Simulation summary

Crystal & Space group & System & Method & Remark & ΔHf (EF = E_VBM + Eg/2) [eV] \\
\hline
chalcopyrite AgGaTe2 & - & Ga_{Ag} defect, growth conditions giving the lowest defect formation energy & r2SCAN+rVV10 with HSE06 band edges & further charges may be stable & 1.32 \\
Ag2MgSiTe4 & I-42m, No. 121 & V_{Mg} defect, growth conditions giving the lowest defect formation energy & r2SCAN+rVV10 with HSE06 band edges & further charges may be stable & 0.44 \\
Bi3TaO7 & P-1, No. 2 & Cl_{O} defect, 2i, frac. coords. 0.47 0.38 0.69, growth conditions minimizing the defect's E_form & r2SCAN with HSE06 band edges & further charges may be stable & 2.03 \\
antifluorite K2Te & - & N_{Te} defect, growth conditions giving the lowest defect formation energy & r2SCAN+rVV10 with HSE06 band edges & - & 3.11 \\
Mg6ZrO8 & Fm-3m & Al on Zr's site, in the growth that favours it most & r2SCAN with HSE06 band edges & further charges may be stable; The perfect crystal gains by a distortion that a defect or a carrier set off in another calculation, so it is probably unstable at 0 K, and these numbers are for the undistorted form; Its formation energy is below zero at every Fermi level, so either the crystal takes up this defect in bulk, or a competing phase that would limit it isn't listed & -1.98 \\
CuScS2 & P3m1, No. 156 & Sc_{Cu} defect, growth conditions giving the lowest defect formation energy & r2SCAN with HSE06 band edges & further charges may be stable & 2.13 \\
δ′-SrSiO3 & P21/c & La on Sr's site, site 4e at 0.26 0.59 0.34, in the growth that favours it most & r2SCAN with HSE06 band edges & further charges may be stable & -0.64 \\
DyNiBi & F-43m, No. 216 & V_{Ni} defect, growth conditions giving the lowest defect formation energy & r2SCAN with HSE06 band edges & - & 0.29 \\
ordered Ge0.4375Si0.5625 & Pm, No. 6 & N_{Ge} defect, 1b position, fractional coordinates 0.38, 0.5, 1.0, optimal growth conditions for forming the defect & r2SCAN with HSE06 band edges & - & 3.67 \\
sulvanite Cu3NbTe4 & P-43m, No. 215 & V_{Cu} defect, growth conditions giving the lowest defect formation energy & r2SCAN+rVV10 with HSE06 band edges & - & 0.51 \\
Sr5Ti2N6 & C2/c, No. 15 & S_{N} defect, 8f site at (0.21, 0.1, 0.43), most favorable growth conditions for the defect & r2SCAN with HSE06 band edges & further charges may be stable & 1.46 \\
ordered In0.5Al0.5N & Pna2_1, No. 33 & Si_{Al} defect, in equilibrium with the host's decomposition products & r2SCAN with HSE06 band edges & - & -0.96 \\
BiI3 & P-31m, No. 162 & Se_{I} defect, in equilibrium with the host's decomposition products & r2SCAN+rVV10 with HSE06 band edges & - & 0.82 \\
Zn3In2Se6 & R3, No. 146 & Co_{Zn} defect, growth conditions giving the lowest defect formation energy & r2SCAN+rVV10 with HSE06 band edges & - & 0.11 \\
Sr2ZnPdO5 & Cmc21 & Zn vacancy, in equilibrium with the phases into which the crystal would decompose & r2SCAN with HSE06 band edges & - & 2.54 \\
olivine-type Ca2SiSe4 & - & P_{Si} defect, growth conditions giving the lowest defect formation energy & r2SCAN+rVV10 with HSE06 band edges & - & 1.28 \\